Relaxed structures from a DFT study of interstitial Li at the P core of the 30° Shockley partial in GaP (F-43m)

They can include metastable forms and reference structures, such as a clean host or a free molecule. Learned potentials proposed many of the starting structures, and made any amorphous part.

The defect in the dipole's cell (Ga288LiP288, charge -3), relaxed in r2SCAN:
577
Lattice="20.6184 -18.908 0.9328 19.5518 18.908 -0.8187 0 0 15.4207" pbc="T T T"
P 12.024 9.046 -0.334
Ga 27.636 9.864 -0.286
P 16.545 5.895 -0.171
Ga 25.451 6.687 -0.201
P 18.75 9.034 -0.155
P 25.426 9.042 -0.207
Ga 14.266 9.823 -0.219
Ga 20.978 9.821 -0.151
P 14.286 12.19 -0.195
Ga 16.602 3.532 -0.107
Ga 23.295 3.535 -0.094
P 23.235 5.893 -0.147
Ga 18.773 6.674 -0.142
P 20.98 12.178 -0.117
Ga 16.528 12.969 -0.124
Ga 23.208 12.971 -0.146
P 23.235 15.323 -0.071
P 16.581 15.329 -0.041
Ga 18.824 16.128 -0.013
P 12.362 -0.412 0.084
Ga 12.443 -2.77 0.215
Ga 25.827 -2.75 0.231
P 28.172 -6.674 0.399
Ga 10.297 -5.924 0.385
P 10.26 -3.59 0.353
P 30.424 -3.449 0.39
Ga 30.41 -5.837 0.486
P 8.079 -6.708 0.561
Ga 5.905 -2.764 0.71
Ga 32.691 -2.7 0.827
Ga 3.838 0.381 0.955
P 5.989 -0.432 1.063
P 39.596 -0.411 1.072
Ga 37.411 0.397 1.123
P 32.859 -0.352 1.225
P 4.088 2.748 1.201
Ga 6.378 3.486 1.359
Ga 33.168 3.61 1.441
P 6.407 5.872 1.389
P 33.206 5.959 1.471
Ga 8.659 6.647 1.53
P 30.956 2.891 1.606
Ga 28.767 6.742 1.601
P 28.752 9.082 1.616
Ga 10.899 9.856 1.568
P 9.056 -0.543 1.724
P 10.991 2.678 1.668
Ga 13.206 3.51 1.746
P 13.171 5.884 1.67
P 26.568 5.906 1.718
Ga 15.404 6.671 1.742
P 15.391 9.037 1.72
Ga 24.312 9.822 1.731
P 17.739 2.745 1.838
P 24.412 2.747 1.837
Ga 19.956 3.528 1.847
Ga 26.62 3.546 1.773
P 19.897 5.888 1.792
Ga 22.118 6.675 1.781
P 22.09 9.031 1.771
Ga 17.626 9.819 1.77
P 17.638 12.181 1.804
P 24.307 12.17 1.763
Ga 19.872 12.969 1.82
P 28.884 -0.391 1.88
Ga 24.535 0.387 1.936
P 19.912 15.328 1.901
Ga 22.146 16.129 1.879
P 15.666 -0.401 1.969
P 22.327 -0.409 1.971
Ga 11.162 0.307 1.996
Ga 17.864 0.386 1.958
P 18.011 -16.142 2.127
Ga 20.243 -15.35 2.109
P 13.564 -3.553 2.148
P 20.237 -3.55 2.099
Ga 15.764 -2.759 2.091
Ga 22.458 -2.768 2.109
P 20.305 -12.987 2.178
Ga 15.872 -12.177 2.219
Ga 22.543 -12.21 2.205
P 15.874 -9.823 2.233
P 22.56 -9.844 2.218
Ga 18.096 -9.045 2.202
P 18.071 -6.687 2.175
P 24.784 -6.701 2.234
Ga 13.611 -5.904 2.217
Ga 20.295 -5.909 2.171
P 26.974 -3.54 2.201
Ga 29.204 -2.71 2.241
Ga 30.935 0.633 2.239
Ga 11.425 -9.053 2.321
Ga 24.798 -9.067 2.278
P 11.406 -6.712 2.303
Ga 27.018 -5.903 2.299
Ga 9.174 -2.766 2.315
P 29.288 -9.872 2.41
P 31.533 -6.668 2.448
Ga 6.973 -5.934 2.517
P 6.98 -3.606 2.589
Ga 33.784 -5.912 2.655
P 33.831 -3.549 2.737
Ga 36.096 -2.779 2.828
P 2.689 -0.411 2.845
Ga 0.512 0.395 2.915
P 36.314 -0.419 3.031
Ga 7.37 0.282 3.065
Ga 34.13 0.365 3.127
P 7.526 2.679 3.289
P 34.25 2.755 3.326
Ga 32.1 6.747 3.413
Ga 9.796 3.434 3.532
Ga 29.891 3.707 3.544
P 9.79 5.835 3.485
P 29.864 6.029 3.532
P 12.022 9.044 3.52
Ga 12.021 6.66 3.572
P 25.425 9.039 3.648
Ga 14.262 9.826 3.636
Ga 27.641 9.843 3.566
P 14.373 2.738 3.703
P 27.732 2.761 3.694
Ga 16.593 3.527 3.745
P 16.541 5.89 3.683
P 23.238 5.889 3.707
Ga 18.768 6.67 3.712
Ga 25.454 6.688 3.652
P 18.747 9.031 3.699
Ga 20.975 9.818 3.703
P 14.278 12.195 3.662
P 20.979 12.175 3.736
Ga 16.521 12.969 3.734
Ga 23.207 12.968 3.705
Ga 27.801 0.377 3.824
P 21.082 2.741 3.784
Ga 23.293 3.531 3.76
P 16.567 15.33 3.823
P 23.237 15.318 3.775
Ga 18.809 16.127 3.842
P 12.343 -0.42 3.933
P 18.994 -0.403 3.897
P 25.608 -0.407 3.901
Ga 14.523 0.376 3.877
Ga 21.201 0.381 3.885
P 21.338 -16.145 4.031
P 16.893 -3.544 4.028
Ga 19.104 -2.761 4.012
Ga 23.594 -15.364 4.061
Ga 16.909 -15.348 4.072
P 16.97 -12.983 4.133
P 23.657 -12.996 4.136
Ga 19.197 -12.201 4.112
P 19.208 -9.838 4.129
Ga 21.44 -9.063 4.142
P 14.733 -6.685 4.142
P 21.419 -6.7 4.111
Ga 16.947 -5.9 4.098
Ga 23.65 -5.921 4.146
P 23.592 -3.559 4.062
Ga 12.438 -2.772 4.076
Ga 25.818 -2.759 4.095
Ga 25.91 -12.233 4.233
P 25.928 -9.855 4.222
P 12.541 -9.818 4.24
Ga 14.758 -9.035 4.167
Ga 10.299 -5.937 4.246
P 10.265 -3.612 4.219
P 30.437 -3.447 4.241
Ga 28.17 -9.059 4.313
P 28.174 -6.675 4.253
Ga 30.413 -5.838 4.34
P 8.082 -6.729 4.413
Ga 5.91 -2.77 4.553
Ga 32.725 -2.733 4.671
Ga 31.002 0.629 4.72
P 6.004 -0.428 4.825
Ga 3.846 0.371 4.766
P 39.548 -0.41 4.933
Ga 37.361 0.396 5.002
P 4.096 2.737 5.046
P 33.047 -0.411 5.075
Ga 6.387 3.474 5.191
P 6.411 5.861 5.237
Ga 33.187 3.616 5.272
P 33.212 5.963 5.319
P 30.99 2.875 5.422
Ga 8.66 6.641 5.381
Ga 10.898 9.853 5.423
P 10.989 2.678 5.513
P 13.169 5.882 5.523
Ga 28.762 6.75 5.486
P 28.75 9.088 5.488
P 9.038 -0.538 5.614
Ga 13.203 3.507 5.597
Ga 26.611 3.55 5.61
P 19.895 5.886 5.646
P 26.564 5.909 5.575
Ga 15.401 6.668 5.595
Ga 22.117 6.672 5.634
P 15.39 9.034 5.573
P 22.088 9.028 5.626
Ga 17.625 9.814 5.624
Ga 24.31 9.82 5.586
P 24.302 12.167 5.617
P 29.061 -0.341 5.727
P 17.737 2.744 5.691
P 24.406 2.747 5.693
Ga 19.954 3.527 5.702
P 17.636 12.174 5.656
Ga 19.869 12.962 5.672
P 19.906 15.319 5.748
Ga 22.139 16.112 5.719
P 15.666 -0.402 5.819
P 22.307 -0.411 5.835
Ga 11.151 0.307 5.842
Ga 17.865 0.385 5.81
Ga 24.505 0.387 5.813
Ga 15.765 -2.759 5.948
P 18.001 -16.143 5.988
Ga 20.238 -15.353 5.969
P 20.304 -12.989 6.037
P 18.069 -6.686 6.031
Ga 20.291 -5.909 6.027
P 13.568 -3.556 6.005
P 20.232 -3.55 5.955
Ga 22.452 -2.768 5.966
Ga 15.875 -12.174 6.072
Ga 22.547 -12.218 6.067
P 15.874 -9.82 6.088
P 22.564 -9.85 6.078
Ga 24.805 -9.075 6.138
Ga 18.095 -9.043 6.057
P 24.793 -6.702 6.091
Ga 13.611 -5.905 6.074
P 26.995 -3.525 6.054
Ga 29.231 -2.679 6.089
Ga 11.424 -9.053 6.184
P 11.407 -6.715 6.167
Ga 27.028 -5.894 6.153
Ga 9.164 -2.77 6.156
P 29.287 -9.877 6.265
P 31.53 -6.67 6.306
Ga 6.971 -5.944 6.361
P 6.975 -3.621 6.432
Ga 33.78 -5.911 6.52
P 33.82 -3.546 6.615
P 2.66 -0.427 6.637
Ga 36.081 -2.767 6.695
Ga 0.501 0.394 6.746
Ga 7.256 0.268 6.846
P 36.251 -0.402 6.929
Ga 34.048 0.425 7.048
P 7.528 2.655 7.124
P 34.235 2.791 7.191
P 9.789 5.827 7.338
Ga 32.098 6.729 7.267
Ga 9.799 3.422 7.381
Ga 29.896 3.599 7.38
P 29.88 5.954 7.38
Ga 12.02 6.657 7.426
P 12.022 9.041 7.375
Ga 27.634 9.861 7.426
P 27.713 2.775 7.54
P 16.541 5.89 7.537
Ga 25.45 6.686 7.51
P 25.424 9.04 7.504
Ga 14.264 9.82 7.491
P 14.285 12.188 7.515
Ga 27.876 0.422 7.618
P 14.374 2.74 7.555
P 21.081 2.741 7.641
Ga 16.594 3.527 7.599
Ga 23.294 3.534 7.616
P 23.234 5.891 7.563
Ga 18.769 6.67 7.567
P 18.745 9.029 7.554
Ga 20.973 9.815 7.558
P 20.972 12.17 7.591
Ga 16.527 12.967 7.586
Ga 23.197 12.963 7.558
P 23.216 15.31 7.628
P 25.665 -0.396 7.728
Ga 14.528 0.378 7.728
Ga 21.19 0.382 7.747
P 16.58 15.327 7.67
Ga 18.823 16.124 7.695
P 12.349 -0.42 7.774
P 18.986 -0.404 7.756
P 21.348 -16.151 7.887
Ga 23.614 -15.388 7.91
Ga 16.907 -15.343 7.932
P 23.599 -3.552 7.913
P 16.891 -3.546 7.885
Ga 12.438 -2.771 7.927
Ga 19.102 -2.762 7.869
Ga 25.826 -2.751 7.941
P 16.967 -12.979 7.99
P 23.665 -13.017 7.998
Ga 19.194 -12.199 7.968
P 19.209 -9.836 7.984
Ga 21.439 -9.058 7.995
Ga 14.755 -9.041 8.024
P 14.73 -6.689 8
P 21.421 -6.695 7.964
Ga 16.945 -5.902 7.955
Ga 23.653 -5.916 7.997
Ga 25.923 -12.264 8.094
P 25.933 -9.878 8.082
P 12.539 -9.831 8.098
P 28.171 -6.68 8.109
Ga 10.293 -5.929 8.103
P 10.26 -3.602 8.068
P 30.423 -3.451 8.101
Ga 28.168 -9.064 8.167
Ga 30.409 -5.84 8.196
P 8.074 -6.713 8.273
Ga 5.881 -2.782 8.375
Ga 32.691 -2.702 8.538
Ga 3.834 0.291 8.532
P 5.998 -0.481 8.649
P 39.6 -0.415 8.788
Ga 37.415 0.395 8.839
P 32.862 -0.354 8.941
P 4.117 2.697 8.92
Ga 6.44 3.431 9.047
P 6.428 5.827 9.115
Ga 33.168 3.609 9.152
P 33.206 5.958 9.182
Ga 8.67 6.642 9.234
P 30.955 2.89 9.317
Ga 28.766 6.744 9.313
P 28.751 9.085 9.329
Ga 10.901 9.854 9.277
P 10.995 2.674 9.369
Ga 13.208 3.509 9.45
P 13.173 5.885 9.378
P 26.567 5.907 9.429
P 15.393 9.038 9.43
Ga 24.31 9.824 9.441
P 8.998 -0.499 9.503
P 17.736 2.746 9.546
P 24.412 2.747 9.548
Ga 26.619 3.546 9.484
P 19.895 5.888 9.501
Ga 15.406 6.671 9.451
Ga 22.117 6.675 9.491
P 22.089 9.031 9.481
Ga 17.628 9.819 9.48
P 17.64 12.182 9.514
P 24.303 12.173 9.471
Ga 19.874 12.969 9.529
P 28.885 -0.392 9.59
Ga 24.535 0.388 9.646
Ga 19.954 3.528 9.556
P 19.915 15.329 9.61
Ga 22.151 16.129 9.584
P 15.661 -0.4 9.676
P 22.327 -0.408 9.681
Ga 11.155 0.289 9.674
Ga 17.861 0.386 9.668
P 18.011 -16.143 9.838
Ga 20.243 -15.352 9.819
P 20.237 -3.549 9.809
Ga 15.763 -2.758 9.804
Ga 22.458 -2.766 9.818
P 20.305 -12.989 9.889
Ga 15.871 -12.177 9.93
Ga 22.545 -12.214 9.914
P 15.873 -9.823 9.944
P 22.561 -9.848 9.928
Ga 18.094 -9.044 9.912
P 18.071 -6.687 9.885
P 24.785 -6.706 9.942
Ga 13.61 -5.902 9.93
Ga 20.294 -5.908 9.881
P 13.563 -3.551 9.861
P 26.974 -3.542 9.911
Ga 11.423 -9.051 10.037
Ga 24.8 -9.074 9.985
P 11.404 -6.71 10.022
Ga 27.018 -5.906 10.009
Ga 9.164 -2.757 9.995
Ga 29.203 -2.711 9.951
Ga 30.936 0.632 9.95
P 29.289 -9.876 10.119
P 31.534 -6.669 10.158
Ga 6.968 -5.926 10.224
P 6.967 -3.598 10.276
Ga 33.786 -5.912 10.365
P 33.834 -3.549 10.448
Ga 36.1 -2.779 10.541
P 2.736 -0.407 10.537
Li 5.662 1.021 10.532
Ga 0.544 0.391 10.619
P 36.322 -0.42 10.749
Ga 34.136 0.363 10.841
P 34.251 2.754 11.036
P 7.617 2.658 11.091
Ga 32.1 6.745 11.124
Ga 9.862 3.484 11.245
P 9.809 5.866 11.199
P 29.864 6.028 11.243
P 12.03 9.056 11.231
Ga 29.89 3.706 11.255
Ga 12.041 6.678 11.282
Ga 14.27 9.834 11.347
Ga 27.64 9.85 11.279
P 14.376 2.744 11.412
P 27.732 2.761 11.404
P 16.543 5.893 11.393
P 23.238 5.892 11.417
Ga 18.771 6.673 11.422
Ga 25.454 6.691 11.363
P 18.75 9.034 11.409
P 25.425 9.043 11.358
Ga 20.978 9.821 11.413
P 14.284 12.201 11.373
P 20.982 12.179 11.447
Ga 16.527 12.974 11.445
Ga 23.209 12.972 11.414
Ga 8.078 0.226 11.469
Ga 27.802 0.377 11.533
P 21.082 2.742 11.494
Ga 16.597 3.529 11.455
Ga 23.293 3.533 11.47
P 16.576 15.335 11.535
P 23.234 15.327 11.488
P 12.342 -0.415 11.63
P 18.994 -0.402 11.606
P 25.609 -0.407 11.611
Ga 14.528 0.382 11.587
Ga 21.201 0.383 11.595
Ga 18.82 16.13 11.555
P 21.347 -16.147 11.738
P 16.894 -3.544 11.738
Ga 19.105 -2.76 11.722
Ga 23.603 -15.368 11.761
Ga 16.909 -15.349 11.782
P 16.969 -12.984 11.843
P 23.662 -13 11.843
Ga 19.195 -12.2 11.821
P 19.208 -9.837 11.838
Ga 21.438 -9.06 11.849
P 21.419 -6.698 11.819
Ga 16.949 -5.899 11.809
P 23.593 -3.558 11.77
Ga 12.442 -2.768 11.79
Ga 25.818 -2.759 11.804
Ga 25.916 -12.241 11.939
P 25.931 -9.861 11.928
Ga 14.759 -9.036 11.878
P 14.734 -6.685 11.853
Ga 23.65 -5.92 11.852
P 10.256 -3.591 11.914
P 12.543 -9.82 11.951
Ga 28.171 -9.06 12.022
P 28.175 -6.676 11.962
Ga 10.291 -5.927 11.959
Ga 30.414 -5.838 12.049
P 30.437 -3.447 11.951
P 8.076 -6.717 12.126
Ga 5.905 -2.77 12.244
Ga 32.726 -2.733 12.381
Ga 31.002 0.629 12.431
Ga 3.826 0.374 12.534
P 6.023 -0.426 12.581
P 39.584 -0.407 12.647
Ga 37.385 0.395 12.714
P 33.046 -0.411 12.785
P 4.111 2.753 12.757
Ga 6.414 3.513 12.929
Ga 33.188 3.615 12.982
P 6.413 5.887 12.955
P 33.214 5.961 13.029
P 30.99 2.875 13.133
Ga 8.667 6.653 13.097
Ga 10.902 9.859 13.134
P 11.015 2.719 13.241
P 13.181 5.899 13.237
Ga 28.762 6.751 13.196
P 28.75 9.09 13.197
Ga 13.235 3.53 13.317
Ga 26.612 3.55 13.32
P 26.564 5.91 13.285
Ga 15.413 6.679 13.308
Ga 22.119 6.676 13.345
P 15.396 9.043 13.284
P 22.091 9.033 13.337
Ga 17.631 9.821 13.335
Ga 24.313 9.826 13.297
P 24.306 12.178 13.329
P 29.061 -0.341 13.437
P 17.739 2.747 13.402
P 24.406 2.747 13.403
Ga 19.957 3.529 13.412
P 19.898 5.889 13.356
P 17.643 12.181 13.367
Ga 19.877 12.969 13.385
Ga 22.154 16.12 13.443
P 9.085 -0.451 13.525
P 15.67 -0.4 13.528
P 22.307 -0.41 13.544
Ga 17.869 0.387 13.519
Ga 24.505 0.387 13.522
P 19.918 15.328 13.464
Ga 11.252 0.371 13.561
P 18.005 -16.143 13.696
Ga 20.241 -15.352 13.674
P 20.305 -12.988 13.743
P 18.071 -6.687 13.74
Ga 20.293 -5.909 13.736
P 13.57 -3.555 13.715
P 20.234 -3.55 13.665
Ga 15.769 -2.757 13.657
Ga 22.454 -2.768 13.675
Ga 15.876 -12.174 13.782
Ga 22.544 -12.21 13.768
P 15.875 -9.821 13.798
P 22.562 -9.844 13.782
Ga 24.803 -9.068 13.84
Ga 18.096 -9.043 13.766
P 24.793 -6.697 13.797
Ga 13.614 -5.906 13.784
P 26.996 -3.524 13.763
Ga 9.157 -2.795 13.849
Ga 29.232 -2.679 13.799
Ga 11.425 -9.052 13.892
P 11.408 -6.712 13.872
Ga 27.028 -5.893 13.862
P 29.291 -9.868 13.977
P 31.533 -6.665 14.016
Ga 6.973 -5.929 14.078
P 6.962 -3.59 14.147
Ga 33.783 -5.908 14.23
P 33.822 -3.544 14.325
Ga 36.084 -2.765 14.404
P 2.717 -0.418 14.427
Ga 0.536 0.397 14.469
P 36.256 -0.4 14.633
Ga 7.207 0.328 14.673
Ga 34.05 0.426 14.755
P 7.511 2.701 14.875
P 34.237 2.791 14.9
Ga 32.099 6.728 14.976
Ga 9.8 3.434 15.113
Ga 29.896 3.599 15.09
P 9.789 5.836 15.055
P 29.881 5.953 15.088
Ga 12.023 6.662 15.14
P 27.713 2.775 15.25
Ga 27.876 0.422 15.328
P 14.383 2.745 15.274
P 25.665 -0.396 15.438
Ga 14.543 0.382 15.442
P 21.083 2.742 15.351
P 18.988 -0.404 15.466
Ga 21.192 0.382 15.457
P 21.35 -16.144 15.591
Ga 23.605 -15.361 15.628
Ga 16.909 -15.343 15.641
P 23.599 -3.552 15.623
P 16.893 -3.546 15.595
Ga 19.104 -2.762 15.579
P 16.968 -12.979 15.699
P 23.661 -12.994 15.698
Ga 19.196 -12.198 15.677
P 19.21 -9.835 15.693
Ga 21.44 -9.057 15.704
Ga 14.757 -9.042 15.733
P 14.733 -6.69 15.709
P 21.422 -6.695 15.673
Ga 16.947 -5.902 15.664
Ga 23.653 -5.915 15.706
Ga 25.913 -12.228 15.802
P 25.928 -9.852 15.787
P 12.541 -9.832 15.804
Ga 28.169 -9.056 15.878
